## h-GaTe, substitutional lead impurity at the tellurium site, 1 in 16
rVV10 results
remark: doubtful
substitutional energy: 1.80 eV

## Rh7 Ru5 (space group P2/m, monoclinic), substitutional nickel impurity at the rhodium site (next to 5 Rh and 7 Ru), 1 in 14
HSE06 results
substitutional energy: 0.53 eV

## Ag1 Pd12 Y3 (space group P4/mmm, tetragonal), neutral vacancy on the palladium sublattice (site 1 of 5), 32-atom cell
HSEsol results
near-Fermi-level density of states (DOS, window half-width ≈ 0.4 eV): 0.408 states/eV per atom

## Ag1 Cs1 F6 Zr1 (space group P312, trigonal), neutral hydrogen at an interstitial site, 27-atom cell
r2SCANh results
calculated largest spacing between adjacent energy levels near the Fermi level: 3.391 eV
calculated energy of the lowest unoccupied state relative to the highest occupied state: 1.657 eV
total spin moment m_s of the cell: 1 μ_B
maximum spin magnetic moment on a single atom: 0.262 μ_B

## Ga1 Ge2 V5 (space group C2/c, monoclinic), neutral germanium-on-gallium antisite defect, 32-atom cell, from the pure elements
r²SCAN results
formation enthalpy: -0.30 eV

## (100) Al2 La1 Sc2 surface (space group P4/mbm, tetragonal), 12.8 Å film
PBEsol results
surface energy σ: 1.45 J/m2

## Pd7 Sn1 (space group Fm-3m, cubic), substitutional antimony impurity at the tin site, 1 in 4
PET-OMat-S (machine-learned potential) results
substitutional energy: 0.20 eV

## ordered AlP0.2Sb0.8 (space group R3m, rhombohedral)
PET-OMAD-S+D3(BJ) (machine-learned potential) results
volume: 26.4 A^3/atom

## Al1 O3 Sc1, (010) slab, about 8 Å thick (on the ordered crystal's own axes), with Y for the outermost Sc
r²SCAN results
electron affinity (EA): 1.19 eV

## Al1 In1 La1 (space group P31m, trigonal), neutral native aluminum interstitial, 27-atom cell
HISS results
remark: doubtful: the cells may differ in a second way, such as a distortion that only some of them made, so their differences needn't come from the stated change
near-Fermi-level density of states (DOS, window half-width ≈ 0.4 eV): 0.328 states/eV per atom

## Sc2ZnAl3 (space group P63/mmc)
MACE-MPA-0 (machine-learned potential) results
formation energy per atom: -0.46 eV per atom

## Al1 Cu1 Pd1 Rh1 (space group F-43m, cubic), neutral vacancy on the rhodium sublattice, 32-atom cell
r2SCAN+SOC results
near-Fermi-level density of states (DOS, window half-width ≈ 0.4 eV): 0.298 states/eV per atom